First-principles data

Calculations on Hᵢ–F_S in molybdenite (molybdenum(IV) sulfide) (P6₃/mmc, No. 194) (2H polytype, at the measured lattice, charge 0, atom: F with 2 Mo at 2.16 Å and 2 S at 2.68 Å, part of the defect) with r²SCAN yield a ground-state Bader charge of F of -0.71 e.
With r²SCAN, we obtain for v_Y–F_O in bixbyite yttrium(III) oxide (charge -2, on the Y site with 6 O at 2.28 Å, atom: F with 3 Y at 2.26 to 2.40 Å and 2 O at 2.79 to 2.81 Å, part of the defect) a ground-state Bader charge of F of -0.84 e.
With r2SCAN on r2SCAN+rVV10 geometries, we obtain for an F atom (bonded to Ti of the surface) of adsorbed atomic F on fully oxygen-covered TiN(111), with the O adatoms extending the N sublattice and a third of them carrying H (surface coverage 1.08 nm⁻²) (remark: an idealized termination; a bond of the surface opens) a Bader charge on F in the ground state of -0.65 e.
Calculations on F on O's site next to a vacancy of O in α-Al2O3 (R-3c) (charge -1, atom: F with 3 Al at 1.73 to 2.14 Å, part of the defect) with r²SCAN (remark: leaves out electrons in basins with no nucleus) yield a ground-state Bader charge of F of -0.96 e.
Calculations on an F atom (in C5HF6O2, which has no bond to the surface; bonded to C; one of 6 alike) of reacted hexafluoroacetylacetone (enol) (split into C5HF6O2 (with no bond to the surface) and H (on N)) on Si₃N₄ (amorphous, 4.3 NH₂ + 4.3 NH per nm²) (surface coverage 0.86 nm⁻²) with r2SCAN on r2SCAN+rVV10 geometries (remark: one small patch, and a learned potential made the glass; the surface is metastable, as it has a lower form; other products may be lower) yield a Bader charge on F in the ground state of -0.67 e, a Bader charge of F with the core hole (hole charge included) of 0.07 e, a Bader electrons gained by the adsorbate upon core-hole creation (overestimates the charge transfer) of 0.06 and a range (max − min) of F 1s shifts over like atoms in the initial-state approximation of 0.15 eV.
With r2SCAN on r2SCAN+rVV10 geometries, we obtain for an F atom (bonded to C; one of 6 alike) of gaseous (hexafluoroacetylacetonato)(vinyltrimethylsilane)copper (Cu(hfac)(vtms)) (molecule in vacuo) a Bader charge on F in the ground state of -0.66 e, a Bader charge of F with the core hole (hole charge included) of 0.07 e and a range (max − min) of F 1s shifts over like atoms in the initial-state approximation of 0.13 eV.
With r2SCAN on r2SCAN+rVV10 geometries, we obtain for an F atom (in C4F5; bonded to C, and to Ru of the surface) of reacted hexafluorobutadiene (split into F (on Ru) and C4F5 (on O and Ru)) on (2×2)-O/Ru(0001) (0.25 ML, hcp hollow) (surface coverage 0.99 nm⁻²) (remark: other products may be lower) a Bader charge on F in the ground state of -0.62 e, a Bader charge of F with the core hole (hole charge included) of 0.01 e and a Bader electrons gained by the adsorbate upon core-hole creation (overestimates the charge transfer) of 0.61.
With r2SCAN on r2SCAN+rVV10 geometries, we obtain for an F atom (in F2Si; bonded to Si; one of 2 alike) of reacted SiF2 (inserted into a surface Si-O bond) on amorphous SiO₂ with 4.1 OH groups/nm² (surface coverage 0.69 nm⁻²) (remark: one small patch, and a learned potential made the glass; the surface is metastable, as it has a lower form; other products may be lower) a Bader charge on F in the ground state of -0.83 e, a Bader charge of F with the core hole (hole charge included) of 0.00 e and a Bader electrons gained by the adsorbate upon core-hole creation (overestimates the charge transfer) of 0.54.
With r2SCAN (VASP), we obtain for F interstitial at the (111) intrinsic stacking fault in cubic elemental silver (Fm-3m, No. 225) a QTAIM charge of F at the energetically most favorable site in the fault of -0.8 e, a distance from F to its nearest Ag neighbour at the most energetically favourable site in the fault of 2.329 Å, a net atomic charge of F from Bader analysis, far from the fault of -0.8 e, a shortest F–Ag bond length far from the fault of 2.321 Å and a relaxation volume at a bulk-like site far from the fault plane of 18.0 Å³.
With r2SCAN on r2SCAN+rVV10 geometries, we obtain for an F atom (bonded to Hf; one of 4 alike) of intact adsorbed HfF4 on Si(100)-(2×1) with one OH and one H coadsorbed on each dimer in a non-alternating arrangement along the row (surface coverage 0.85 nm⁻²) a Bader charge on F in the ground state of -0.69 e, a Bader charge of F with the core hole (hole charge included) of 0.06 e, a Bader electrons gained by the adsorbate upon core-hole creation (overestimates the charge transfer) of 0.12 and a range (max − min) of F 1s shifts over like atoms in the initial-state approximation of 0.30 eV.
With r²SCAN, we obtain for a Fᵢ center in orthorhombic nickel monosilicide (Pnma, No. 62) (another low-lying interstitial site, fluorine adjacent to 1 silicon and 3 nickel atoms, 1.02 Å from the nearest silicon position in the perfect crystal) a net Bader charge of fluorine of -0.91 e and a F Bader volume of 8.9 Å³.
Calculations on Hᵢ–F_O in anatase (titania) (charge +2, atom: F with 3 Ti at 2.07 to 2.22 Å and 2 O at 2.48 Å, part of the defect) with r²SCAN yield a ground-state Bader charge of F of -0.77 e.
With r²SCAN, we obtain for F on O's site next to Ga on Hf's site in HfZrO4 (Pc) (polar orthorhombic phase, Hf and Zr in alternate (001) planes, charge 0, on the O site with 2 Hf at 2.04 to 2.13 Å and 1 Zr at 2.17 Å, atom: F with 1 Hf at 2.07 Å, 1 Zr at 2.21 Å, 1 Ga at 2.42 Å and 3 O at 2.47 to 2.66 Å, part of the defect) a ground-state Bader charge of F of -0.80 e.
Calculations on one fluorine atom introduced into the amorphous Ta₂N structure (most stable site in one supercell, with Ta atoms at 2.14, 2.16 and 2.21 Å) with r²SCAN (remark: a most stable site has a host atom moved to another place, and a lower one may have been missed; a learned potential made the glass) yield a QTAIM charge on F of -0.81 e, an approximate V̄_F per atom of 5.2 Å³ and a displacement of the most displaced host atom (N) of 1.65 Å.
Calculations on a surface F atom (bonded to Hf, and to Al of the adsorbate; 0.4 Å below the adsorbate-free surface's top heavy atom) beside reacted AlMe3 (split into CH3Al (on F) and C2H6 (with no bond to the surface)) on fluorinated (-111) surface of monoclinic HfO₂ with 18.3 F atoms per nm² (surface coverage 0.76 nm⁻²) with r2SCAN on r2SCAN+rVV10 geometries (remark: the surface is metastable, as it has a lower form; other products may be lower) yield a Bader charge on F in the ground state of -0.84 e.
With r2SCAN on r2SCAN+rVV10 geometries, we obtain for an F atom (bonded to Al; one of 3 alike) of gaseous aluminium trifluoride (AlF3) (isolated molecule) a Bader charge on F in the ground state of -0.83 e and a Bader charge of F with the core hole (hole charge included) of 0.04 e.
With r2SCAN on r2SCAN+rVV10 geometries, we obtain for an F atom (in F5W; bonded to W, and to Ga of the surface) of the adsorbed product of the step O-H* + WF6 → O-WF5* + HF on amorphous InGaZnO₄ with 6.9 OH groups/nm² (surface coverage 0.86 nm⁻²) (remark: one small patch, and a learned potential made the glass; the surface is metastable, as it has a lower form; the product may have lower forms) a Bader charge on F in the ground state of -0.70 e, a Bader charge of F with the core hole (hole charge included) of 0.00 e and a Bader electrons gained by the adsorbate upon core-hole creation (overestimates the charge transfer) of 0.22.
With r²SCAN, we obtain for migration of the F interstitial in cubic tantalum monocarbide (Fm-3m, No. 225) (between jumps F replaces a lattice C and forces it out, taken at the rate-limiting saddle for 3D migration, where F adjoins 1 C and 3 Ta and host C lies off the regular sites) a net Bader charge of fluorine of -0.80 e and a F Bader volume of 7.6 Å³.
With r²SCAN, we obtain for a Fᵢ center in cubic tungsten (Im-3m, No. 229) (lowest-energy site, F coordinated by 4 W) a net Bader charge of fluorine of -0.84 e and a F Bader volume of 6.9 Å³.
Calculations on a surface F atom (bonded to Al, and to Al of the adsorbate; level with the adsorbate-free surface's top heavy atom; one of 2 alike) beside reacted AlCl3 (split into AlCl2 (on Al and F) and Cl (on Al)) on (0001) surface of AlN with three fluorine atoms for every four outermost aluminum atoms (surface coverage 1.00 nm⁻²) with r2SCAN on r2SCAN+rVV10 geometries (remark: the slab has an unscreened polarization field; other products may be lower) yield a Bader charge on F in the ground state of -0.89 e, a Bader charge of F with the core hole (hole charge included) of -0.08 e and a range (max − min) of F 1s shifts over like atoms in the initial-state approximation of 0.06 eV.
Calculations on interstitial F in wurtzite GaN (P63mc) (charge +1, atom: F with 1 N at 1.52 Å and 1 Ga at 1.92 Å, part of the defect) with r²SCAN yield a ground-state Bader charge of F of -0.55 e.
Calculations on F trapped at a vacancy of Ti in TiAlN2 (I41/amd) (F next to 2 Ti and 5 N and 1 Al, one Al atom moved from its own site to a site of Ti) with r²SCAN yield a net Bader charge of fluorine of -0.73 e and a F Bader volume of 8.8 Å³.
With r²SCAN, we obtain for an O_F center in cubic calcium fluoride (charge -1, atom: F with 4 Ca at 2.29 to 2.39 Å and 1 O at 2.83 Å, 2.8 Å from the defect) a ground-state Bader charge of F of -0.85 e and a shift in the QTAIM atomic charge of F from its value in the defect-free crystal of 0.00 e.
With r²SCAN, we obtain for Zn_Sn–F_O in rutile stannic oxide (P4₂/mnm, No. 136) (charge -1, atom: F with 2 Sn at 2.10 to 2.13 Å, 1 Zn at 2.37 Å and 1 O at 2.67 Å, part of the defect) a ground-state Bader charge of F of -0.78 e.
With r2SCAN on r2SCAN+rVV10 geometries, we obtain for an F atom (bonded to Ir of the surface; one of 2 alike) of reacted SF4 (split into F2OS (with O from the slab, on Ir) and 2 × F (on Ir)) on Ir(111) slab with a p(2×2) array of O adatoms in threefold fcc positions (¼ monolayer) (surface coverage 0.98 nm⁻²) (remark: other products may be lower) a Bader charge on F in the ground state of -0.58 e, a Bader charge of F with the core hole (hole charge included) of 0.00 e and a Bader electrons gained by the adsorbate upon core-hole creation (overestimates the charge transfer) of 0.51.
Calculations on an F atom (in F4W; bonded to W) of the adsorbed product of the step WF5* → WF4* + F* (earlier: WF6 dissociates at its bond to F) on bare Mo(110) (coverage 0.89 per nm²) with r2SCAN on r2SCAN+rVV10 geometries (remark: the product may have lower forms) yield a Bader charge on F in the ground state of -0.62 e, a Bader charge of F with the core hole (hole charge included) of 0.01 e and a Bader electrons gained by the adsorbate upon core-hole creation (overestimates the charge transfer) of 0.80.
With r²SCAN, we obtain for Fᵢ–Ge_Zr in monoclinic zirconium oxide (P2₁/c, No. 14) (charge -1, on the O site with 3 Zr at 2.05 to 2.16 Å, atom: F with 3 Zr at 2.17 to 2.45 Å, 7 O at 2.39 to 2.77 Å and 1 Ge at 2.71 Å, part of the defect) a ground-state Bader charge of F of -0.80 e.
With r2SCAN on r2SCAN+rVV10 geometries, we obtain for an F atom (bonded to C; one of 6 alike) of intact adsorbed hexafluoroacetylacetone (enol) on clean NiAl(110) (surface coverage 1.08 nm⁻²) a Bader charge on F in the ground state of -0.68 e, a Bader charge of F with the core hole (hole charge included) of 0.04 e, a Bader electrons gained by the adsorbate upon core-hole creation (overestimates the charge transfer) of 0.47 and a range (max − min) of F 1s shifts over like atoms in the initial-state approximation of 0.47 eV.
Calculations on an added F atom (bonded to 1 Ti at 1.98 Å and 1 Hf at 2.02 Å with an angle of 127°; 1.6 Å into the monoclinic HfO2(010) from the electrode's outer plane) at F on O's site (1.6 Å into the monoclinic HfO2(010) from the electrode's outer plane) in a stack of O-enriched TiN(001)/monoclinic HfO₂(010)/TiN(001) heterostructure (O excess of 7.5 nm⁻²) with r²SCAN (remark: one small model of the interface) yield a Bader charge on F in the ground state of -0.77 e and a number of electrons gained by the core-ionized atom in bands within ~1 eV of EF of 0.00.
With r2SCAN on r2SCAN+rVV10 geometries, we obtain for an F atom (bonded to 3 Rh of the surface) of the adsorbed product of the step MoF6 → MoF5* + F* on pristine rhodium (111) substrate (surface coverage 1.01 nm⁻²) (remark: the product may have lower forms) a Bader charge on F in the ground state of -0.62 e, a Bader charge of F with the core hole (hole charge included) of -0.04 e and a Bader electrons gained by the adsorbate upon core-hole creation (overestimates the charge transfer) of 0.47.
With r²SCAN, we obtain for F interstitial at the (111) intrinsic stacking fault in cubic platinum (Fm-3m, No. 225) a QTAIM charge of F at the energetically most favorable site in the fault of -0.65 e, a dNN(F), lowest-energy fault site of 2.191 Å, a net atomic charge of F from Bader analysis, far from the fault of -0.63 e, a nearest-neighbor distance of F far from the fault of 2.102 Å and a relaxation volume at a bulk-like site far from the fault plane of 16.1 Å³.
With r²SCAN, we obtain for Fᵢ–Sn_Ge in diamond-cubic germanium (at the measured lattice, charge -1, atom: F with 1 Sn at 2.33 Å and 9 Ge at 2.47 to 2.94 Å, part of the defect) a ground-state Bader charge of F of -0.86 e.